DFT results

crystal	functional	remark	energy change on dissociation at 0 K [eV]
CO neutral loss (FeF$_2$(CO)$_2$⁻ → FeF$_2$(CO)⁻, gas phase)	ωB97M-V//ωB97X-D3(BJ)	not checked against measurements; a ground state's spin is unsure; spin-contaminated	0.59